rhombohedral MgZnSe2 (R3m, #160) by SevenNet-0 (machine-learned potential) -> elastic stiffness constant C44 15.88 GPa, Hill-averaged Poisson ratio 0.333, longitudinal wave velocity of the polycrystalline aggregate 4.327 km s⁻¹, shear sound speed (polycrystalline) 2.163 km s⁻¹, θD from elastic constants 246.2 K
rhombohedral CuAgSn6 (R-3, #148) by PET-OMat-S (machine-learned potential) -> elastic stiffness constant C44 6.12 GPa, Hill-averaged Poisson ratio 0.453, longitudinal wave velocity of the polycrystalline aggregate 2.578 km s⁻¹, shear sound speed (polycrystalline) 0.753 km s⁻¹, θD from elastic constants 86.85 K
trigonal SrCaAu2Si2 (P-3m1, #164) by PET-OMat-S (machine-learned potential) -> elastic stiffness constant C44 26.72 GPa, Hill-averaged Poisson ratio 0.293, longitudinal wave velocity of the polycrystalline aggregate 3.847 km s⁻¹, shear sound speed (polycrystalline) 2.081 km s⁻¹, θD from elastic constants 241.1 K
Fe7RhNi2 (P3m1) by PET-OMat-S (machine-learned potential) -> elastic stiffness constant C44 88.44 GPa, Hill-averaged Poisson ratio 0.156, longitudinal wave velocity of the polycrystalline aggregate 5.322 km s⁻¹, shear sound speed (polycrystalline) 3.398 km s⁻¹, θD from elastic constants 499.2 K